Calculated properties

- InAlO3 in R3c, (0001) plane strained biaxially by +2%: PW91 mean electron effective mass 0.27 electron masses
- Hf2ZrGeO8 in R3m: DFT (PBE) mean electron effective mass 1.98 electron masses